Computed values

[PBE] chalcopyrite CGSe, substitutional silver on the copper site, sublattice concentration 1/8: cell length a = 5.729 Å, lattice parameter c = 11.31 Å, avg. dopant–NN distance (4 neighbors) = 2.605 Å, volumetric strain based on volume per atom = 1.599 %
[PBE] Fe2PtNi [P2/m, No. 10], substitutional aluminum on the iron site (next to 6 Fe, 4 Ni and 2 Pt), sublattice concentration 1/16: cell length a = 4.477 Å, lattice constant b = 2.673 Å, lattice parameter c = 4.525 Å, avg. dopant–NN distance (12 neighbors) = 2.649 Å, volumetric strain based on volume per atom = 0.212 %
[r²SCAN] YScN2 [Pmmn, No. 59]: cell length a = 3.318 Å, lattice constant b = 4.735 Å, lattice parameter c = 6.663 Å
[PBEsol] TaNbO5 [P2/m, No. 10], substitutional zirconium on the niobium site, sublattice concentration 1/4: cell length a = 3.858 Å, lattice constant b = 7.742 Å, lattice parameter c = 6.893 Å, avg. dopant–NN distance (6 neighbors) = 2.077 Å, volumetric strain based on volume per atom = 1.459 %
[r²SCAN] CuZnO2 [P3m1, No. 156], substitutional chlorine on the oxygen site (site 2 of 6), sublattice concentration 1/18: cell length a = 3.227 Å, lattice parameter c = 15.87 Å, avg. dopant–NN distance (4 neighbors) = 2.393 Å, volumetric strain based on volume per atom = 3.572 %
[PBEsol] titanium(III) nitride (TiN): cell length a = 4.206 Å, crystal density = 5.524 g/cm3, average nearest-neighbor distance = 2.103 Å, average distance between Ti and its 6 nearest neighbours = 2.103 Å; vs experiment: a = 4.241 Å (NaCl type, 298 K, 50.0 at.% N), density 5.4 g/cm³ (face-centred cubic, 298 K)
[PBEsol] GaAlO3 [R3c, No. 161]: cell length a = 4.883 Å, lattice parameter c = 13.18 Å, crystal density = 5.297 g/cm3, average nearest-neighbor distance = 1.883 Å, average distance between Ga and its 6 nearest neighbours = 2.002 Å
[PBEsol] Mn3Fe4 [R-3m, No. 166]: cell length a = 3.934 Å, lattice parameter c = 16.80 Å, crystal density = 8.592 g/cm3, average nearest-neighbor distance = 2.388 Å, minimum atomic pair distance r_min = 2.357 Å
[r²SCAN] Pb3Sn2S5 [C2/m]: cell length a = 13.22 Å, lattice constant b = 5.911 Å, lattice parameter c = 9.348 Å, crystal density = 6.550 g/cm3, average nearest-neighbor distance = 2.907 Å, conventional-cell β = 134.9 degrees
[PBE] ScIn2AlO6 [R3, No. 146]: cell length a = 5.328 Å, lattice parameter c = 14.17 Å
[r²SCAN] Ti2IrPdSi4 [Pm]: cell length a = 4.777 Å, lattice constant b = 3.897 Å, lattice parameter c = 6.346 Å
[r²SCAN] MgCd3Zn2O6 [P3m1, No. 156]: cell length a = 3.396 Å, lattice parameter c = 16.90 Å
[r²SCAN] TiNbRu4Al2 [R-3m, No. 166], substitutional hafnium on the niobium site, sublattice concentration 1/4: cell length a = 4.323 Å, lattice parameter c = 21.18 Å, avg. dopant–NN distance (8 neighbors) = 2.682 Å, volumetric strain based on volume per atom = 0.500 %
[r²SCAN] 211 MAX phase vanadium aluminium carbide: cell length a = 2.886 Å, lattice parameter c = 13.12 Å; vs experiment: a = 2.916, c = 13.13 Å
[PBE] Li2F [P-3m1, No. 164]: cell length a = 2.887 Å, lattice parameter c = 5.056 Å
[PBEsol] ordered Hf0.25Ti0.75N [Pmmm, No. 47], substitutional phosphorus on the nitrogen site (site 2 of 3), 25% P substitution: cell length a = 3.083 Å, lattice constant b = 4.675 Å, lattice parameter c = 6.350 Å, avg. dopant–NN distance (6 neighbors) = 2.377 Å, volumetric strain based on volume per atom = 15.62 %